Computed values

Sn5Ge2Si5 [P3m1], substitutional P impurity at the Si site (site 5 of 5), 1-in-15 replacement by r2SCAN+SOC (remark: doubtful: it includes the strain energy of another functional's geometry) → energy of substitution 0.45 eV